Task: estimate the harmonic phonons in HSE06 (as a correction to r2SCAN's) result for W2MgCaO8 in C2/m.
Answer: lowest ω_opt(Γ) from HSE06 (< 0 if imaginary) 77 cm-1, HSE06 hybrid-functional frequency of the top Gamma-point mode excluding the LO shift 1010 cm-1, phonon ω_min over cell-doubling q (HSE06, < 0 if imaginary) 47 cm-1, HSE06 most negative phonon frequency (0 if no imaginary modes) 0 cm-1, maximum phonon frequency (HSE06) 1032 cm-1 and mean phonon wavenumber at the HSE06 level 386 cm-1